With GGA-PBEsol, we obtain for Y$_3$InGa$_3$AlN$_8$ (Pm, no. 6) a calculated energy band gap of 1.0 eV.